Computed values

DFT-HSE06 run on substitutional N on the Se site in freestanding 2H-WSe2 monolayer (remark: a lower bound, as the guest's own compounds aren't counted; not checked against measurements) finished: formation energy when neutral (W-rich, with N from N2 gas) = 0.63 eV, formation energy when neutral (Se-rich, with N from N2 gas) = 1.60 eV
rev-vdW-DF2//r²SCAN+rVV10 run on Pt(MeCp)Me3 adsorbed on Si(111), with one H on each top Si atom, coverage 0.87 per nm², intact (remark: not checked against measurements) finished: adsorption energy (negative if bound) = -0.44 eV
RPBE ΔSCF on r²SCAN+rVV10 geometries run on bare NiSi (010) substrate (Pnma axes, b < a, c), surface Ni atom (bonded to 4 Si, and to C and Mo of the adsorbate; 0.1 Å above the adsorbate-free surface's top heavy atom) beside intact adsorbed Mo(CO)6, at a coverage of 0.89/nm² (remark: its lab check passed, but had no case like this; the thin slab distorts; the surface is metastable, as it has a lower form; at best metastable, as a reacted form is lower; a bond of the surface opens) finished: core-level Ni 2p3/2 binding-energy shift (relative to the substrate's own line) = -0.56 eV
CCSD(T)//ωB97X-D3(BJ) run on gas-phase electron-impact dissociative ionization SeCl2 + e⁻ → Cl⁺ + SeCl + 2e⁻ (remark: not checked against measurements) finished: thermochemical threshold energy at 0 K = 15.33 eV
transition-state theory on ωB97M-V//r²SCAN+rVV10 run on methylated amorphous SiO2 as a model for SiOCH, with 2.8 Si–CH3 nm⁻² and 1.4 OH nm⁻², reaction [C2H3O2]* + Ru(EtCp)(NC4H4) → EtCp* + [C2H3O2]Ru(NC4H4) (Ru(EtCp)(NC4H4) = (ethylcyclopentadienyl)(pyrrolyl)ruthenium) at a full inhibitor layer of acetic acid (bound by AcOH + OH* → C2H3O2* + H2O; 0.7 per nm²), lateral cell area 1.45 nm², under 10 Pa of gas (remark: not checked against measurements; a higher saddle may lie on the way; from a constrained structure, not a true saddle; one patch of a glass that a learned potential made; the by-product is still bonded; the constraint may raise the top; the slab may have a lower form; with estimated vibrations) finished: log10 of the net rate per site in s⁻¹, ignoring competing reactions (150 °C) = -41.3, log10 of the net rate per site in s⁻¹, ignoring competing reactions (250 °C) = -33.8, log10 of the net rate per site in s⁻¹, ignoring competing reactions (350 °C) = -28.7
DFT (LDA) run on wurtzite Al0.75Sc0.25N with Mg on 4.17% of the cation sites and Si on 4.17% of the cation sites, stress-free, one quasi-random Al32Sc12Si2Mg2N48 cell, single domain (remark: not checked against measurements) finished: piezoelectric constant e33 = 2.50 C/m², piezoelectric constant e31 = -0.78 C/m², piezoelectric constant e15 = -0.31 C/m², piezoelectric constant e31,f of a clamped film = -2.26 C/m²
ωB97M-V/C-PCM//B3LYP-D4 run on In–P bond-breaking reaction of the InP model cluster In(OH)2(H2O)-PH2 with AcOH in water, 3 additional explicit H₂O, etchant at 1 mol L⁻¹, path starting with binding of the new group at the metal center (remark: this method missed its lab check; the metal has fewer neighbors than in many solids, so may react far more easily than its film; the metal may hold too few waters; ωB97M-V's barriers on metals are below measured ones) finished: Gibbs energy barrier at 25 °C (largest rise from the reactants or any minimum reached first) = 109.6 kJ/mol, log10 of the Eyring rate per bond in s⁻¹ (25 °C, 1 mol/L of etchant) = -6.4
PBEsol ΔSCF on r²SCAN+rVV10 geometries run on pristine RuAl (110) facet, surface Ru atom (bonded to 6 Al and 4 Ru, and to Cl of the adsorbate; 0.1 Å above the adsorbate-free surface's top heavy atom; one of 3 alike) beside reacted GaCl3 (split into ClGa (on Ru) and 2 × Cl (on Al and Ru)), at a coverage of 1.00/nm² (remark: its lab check passed, but had no case like this; other products may be lower) finished: core-level Ru 3d5/2 binding-energy shift (relative to the substrate's own line) = -0.01 eV
DFT-r2SCAN run on amorphous InGaZnO4 (cooled at 3 K/ps), H atom (neighbours Zn at 1.67 Å (which has 4 O), Zn at 1.71 Å (3 O); nearest O at 2.26 and 2.35 Å) with the most spin in its sphere at interstitial H (charge 0; as H on metal; nearest metals Zn at 1.7 Å, Zn at 1.7 Å, Ga at 2.8 Å, In at 3.1 Å and In at 3.2 Å) (remark: a learned potential made the glass; the structure isn't a minimum in HSE06; this form is never the stable one in HSE06) finished: isotropic ¹H hyperfine coupling = 681 MHz, principal ¹H hyperfine value (smallest in size) = 678 MHz, principal ¹H hyperfine value (middle in size) = 680 MHz, principal ¹H hyperfine value (largest in size) = 684 MHz
PBE0-D3(BJ)//ωB97X-D3(BJ) run on vapor-phase conversion of MoO2Cl2 and Zn(C2H5)2 into MoO2(C2H5)Cl and Zn(C2H5)Cl by exchange of ligands (remark: not checked against measurements) finished: activation enthalpy at 298 K (from separated reactants, singlet path) = 0.8 kJ/mol
B2GP-PLYP-D3(BJ)//ωB97X-D3(BJ) run on gas-phase ion-pair formation e⁻ + CuH(vtms) → Cu(vtms)⁺ (rearranged) + H⁻ + e⁻, vtms: vinyltrimethylsilane (remark: not checked against measurements) finished: thermochemical threshold energy at 0 K = 8.44 eV
HSE06 (relaxed in HSE06) run on N on O's site in amorphous In-Ga-Zn oxide (In:Ga:Zn = 3:2:1), at an O site originally bonded to In at 2.08 Å, In at 2.13 Å, In at 2.27 Å (remark: a learned potential made the glass; not checked against measurements, and a related check on crystals missed; one site in one model) finished: reaction energy of filling the O vacancy (negative if favourable) (from ½N2, charge 0 when empty and -1 when filled, Fermi level at the conduction band minimum) = 0.66 eV, reaction energy of filling the O vacancy (negative if favourable) (from ½N2, charge +2 when empty and -1 when filled, Fermi level at the conduction band minimum) = 0.03 eV
DFT-HSE06 run on polar orthorhombic HfO2 [Pca21], vacancy–vacancy complex (Vac_O–Vac_O), charge -1, spin 1/2, on the O site with 4 Hf at a mean 2.18 Å and the O site with 4 Hf at a mean 2.18 Å, about C1 symmetry, nucleus: Hf with 6 O at 2.03 to 2.20 Å, 3.32 Å from the atom with the most spin (remark: hardly checked against measurements for such a metal; this charge is never the stable one; the electron may be partly the host's own; the orbital term is left out, and may be large; the isotropic part lacks core polarization) finished: isotropic ¹⁷⁷Hf hyperfine coupling a = 17.6 MHz, axial ¹⁷⁷Hf hyperfine coupling b (A∥ = a + 2b) = 1.99 MHz
r²SCAN+rVV10 run on bare MgO(100), surface Mg atom (bonded to 5 O, and to O of the adsorbate; level with the adsorbate-free surface's top heavy atom) beside intact adsorbed H2O, coverage 0.71 per nm² finished: shortest bond length Mg-O = 2.06 Å, longest bond length Mg-O = 2.20 Å, bond length Mg-O (to the adsorbate) = 2.19 Å
r²SCAN-D4//ωB97X-D3(BJ) run on ionizing electron–TaO(OH)2 collision in the gas phase that yields the TaO(OH) cation, a neutral OH fragment and 2 free electrons (remark: not checked against measurements) finished: thermochemical threshold energy at 0 K = 13.05 eV
r²SCAN+rVV10//rev-vdW-DF2 run on reaction of adsorbed AlCl with adsorbed H to give adsorbed Al and adsorbed HCl on the Al/Co-terminated (110) surface of CoAl (remark: this method puts whole depositions too far uphill; the slab's lower magnetic state isn't used) finished: reaction energy (each species adsorbed separately) = 2.82 eV
ωB97M-V//ωB97X-D3(BJ) run on Cl atom loss from gaseous CHFCl2 to form CHFCl (remark: not checked against measurements) finished: bond dissociation energy at 0 K = 3.46 eV
DFT-PBEsol run on HfAl [Cmcm], randomly distributed Hf vacancies, c = 6.2/100 per lattice site, or 12% relative to Hf sites only finished: shortest distance from Hf to the nearest Hf = 3.01 Å, shortest distance from Hf to the nearest Al = 2.76 Å, shortest distance from Al to the nearest Al = 2.53 Å
transition-state theory on optB88-vdW//r²SCAN+rVV10 run on amorphous TiO2 with 4.1 OH per nm², reaction O-H* + HfCp(NMe2)3 → O-Hf(C5H5)(NMe2)2* + HNMe2 (HfCp(NMe2)3 = (cyclopentadienyl)tris(dimethylamido)hafnium), 1.46 nm² cell, gas at 10 Pa (remark: r2SCAN+rVV10 missed its lab check on sticking probabilities; an upper limit; no saddle was found; one patch of a glass that a learned potential made) finished: log10 of the reaction probability per collision (250 °C) = 0.0
harmonic transition-state theory on r²SCAN+rVV10//rev-vdW-DF2 run on the reaction Al(CH3)F2* → AlF2* + CH3* on Mo(111) (remark: the same calculation in rev-vdW-DF2 missed its lab check on barriers) finished: log10 of the forward rate constant in s⁻¹ (200 °C) = 6.4, log10 of the forward rate constant in s⁻¹ (300 °C) = 7.5, log10 of the forward rate constant in s⁻¹ (400 °C) = 8.3, log10 of the backward rate constant in s⁻¹ (300 °C, per site at unit coverages) = 9.1, log10 of the reaction probability per collision from the gas (300 °C) = 0.0
DFT-HSE06 run on 4H-SiC [P63mc], Si on C's site next to a vacancy of C, 4H polytype, charge -1, spin 1/2, on the quasi-cubic site of C and the quasi-cubic site of C, about C1 symmetry, nucleus: Si with 4 Si at 2.17 to 2.22 Å, part of the defect, 3.35 Å from the atom with the most spin finished: net spin on the atom (in its Voronoi cell) = 0.005 electrons, net p spin on the atom (in its PAW sphere) = -0.003 electrons, net d spin on the atom (in its PAW sphere) = 0.001 electrons
DFT-r2SCAN run on a Si dangling bond (backed by three Si) near the interface of Si2N2O on Si(001), 1.0 Å into the Si from interface 2, total charge +1, reaction: Si-H + H in a bond of the channel → bare Si + H2 (remark: one path at one site in one model; the H2 is bound to the site; the same calculation in HSE06 missed its lab check) finished: energy of the transition state relative to the neutral dangling bond alone, H2 in the gas and a hole at the valence edge of Si = 0.74 eV, energy of the final state relative to the neutral dangling bond alone, H2 in the gas and a hole at the valence edge of Si = 0.49 eV
RPBE run on Rh2Si [Pnma], Rh_Si-V_Si pair (remark: the same calculation in r2SCAN missed its lab check on diffusion in compounds) finished: effective formation energy (stoichiometric crystal at 300 °C) = 2.59 eV
rev-vdW-DF2 run on reaction TiCpCl3* + H* → TiCl3* + CpH* on Si-terminated TiSi(210) (axes b < c < a) (remark: this method puts whole depositions too far uphill) finished: reaction energy (each species adsorbed separately) = 0.32 eV